| Formula | Symmetry | Case | Functional | Result |
|---|---|---|---|---|
| ZnBe3Se4 | I-42m, no. 121 | temperature: 300, bands: hse06, carriers: holes, doping: 19 | AMSET (r²SCAN's bands fitted to HSE06's, with spin-orbit coupling) | inverse hole lifetime due to polar phonons in the impurity-free crystal at 300 K 28.0 per ps; p-type Seebeck coefficient S (10¹⁹ cm⁻³, 300 K, AMSET) 274 μV/K |
| CaAl2Se4 | R-3m, no. 166 | temperature: 300, bands: hse06, carriers: holes, doping: 19 | AMSET (r²SCAN's bands fitted to HSE06's, with spin-orbit coupling) | inverse hole lifetime due to polar phonons in the impurity-free crystal at 300 K 78.8 per ps; p-type Seebeck coefficient S (10¹⁹ cm⁻³, 300 K, AMSET) 283 μV/K |
| Ra2Pb(BO3)2 | C2/m, no. 12 | temperature: 300, carriers: holes, doping: 19 | DFT (r2SCAN) | inverse hole lifetime due to polar phonons in the impurity-free crystal at 300 K 313.1 per ps; deformation potential E_def of the valence band 1.6 eV; ε_∞ (AMSET input) 3.7; low-frequency dielectric constant used as input to AMSET 18.6; effective energy of the polar optical phonons 39 meV; longitudinal elastic constant supplied to AMSET 116 GPa |